Within HSE, tetragonal ordered Mo0.25W0.75O3 (P4, tetragonal) (remark: doubtful: the cell and its end members may not have kept one structure) is found to have an energy of mixing from WO3 and MoO3 in the P4/ncc structure of 3.915 meV/atom. tetragonal ordered Mo0.5W0.5O3 (P4/n, tetragonal) was studied in MACE-MPA-0 (machine-learned potential) (remark: doubtful: the cell and its end members may not have kept one structure), where its energy of mixing from WO3 and MoO3 in the P4/ncc structure equals 7.321 meV/atom.